Formula	Space group	Functional	Result
Sr2ScPt4Ge3	P-4m2	r2SCAN	average Bader charge of Sr 1.41 e; average Bader charge of Sc 1.57 e; average Bader charge of Pt -1.20 e; average Bader charge of Ge 0.14 e
HfTaB3	Cmcm	r2SCAN	average Bader charge of Hf 1.71 e; average Bader charge of Ta 1.13 e; average Bader charge of B -0.95 e
ZrCu	Cm	r2SCAN	average Bader charge of Zr 1.24 e; average Bader charge of Cu -1.24 e
LiSrAmTeO6	Pc	r2SCAN	average Bader charge of Li 0.91 e; average Bader charge of Sr 1.63 e; average Bader charge of Am 2.13 e; average Bader charge of Te 3.38 e; average Bader charge of O -1.34 e
Sr3CoN3	P63/m	r2SCAN	average Bader charge of Sr 1.42 e; average Bader charge of Co 0.74 e; average Bader charge of N -1.67 e
La2RhPd2	Amm2	r2SCAN	average Bader charge of La 1.44 e; average Bader charge of Rh -0.94 e; average Bader charge of Pd -0.98 e
ScIr4Sn6	I-42m	r2SCAN	average Bader charge of Sc 1.62 e; average Bader charge of Ir -1.27 e; average Bader charge of Sn 0.57 e
CrPoBr	P3m1	r2SCAN+rVV10	average Bader charge of Cr 1.05 e; average Bader charge of Po -0.40 e; average Bader charge of Br -0.65 e